Computed values

| Crystal | Case | Method | Remark | Thermodynamic transition level ε(+1/0) relative to the 4H-SiC valence band maximum [eV] | Thermodynamic transition level ε(0/-1) relative to the 4H-SiC valence band maximum [eV] | Thermodynamic transition level ε(0/-2) relative to the 4H-SiC valence band maximum [eV] | Thermodynamic transition level ε(-1/-2) relative to the 4H-SiC valence band maximum [eV] |
|---|---|---|---|---|---|---|---|
| C on Si's site near the interface of SiO2 on 4H-SiC(1-100) | 0.3 Å into the 4H-SiC from interface 2, at a site bonded to 3 C + 1 O | r2SCAN | one site in one model; one charge is only metastable; the same calculation in HSE06 missed its lab check | -0.07 | 2.96 | 3.05 | 3.13 |